Simulation summary

4H-SiC [P63mc], C on Si's site next to interstitial C, 4H polytype, charge -1, spin 1/2, on the quasi-cubic site of Si, about Cs symmetry, nucleus: Si with 4 C at 1.83 to 1.89 Å, 2.67 Å from the atom with the most spin, mean of 2 alike; DD-PBE0 on HSE06 geometries (remark: the isotropic part lacks core polarization); isotropic ²⁹Si hyperfine coupling a: -57.2 MHz; axial ²⁹Si hyperfine coupling b (A∥ = a + 2b): -4.01 MHz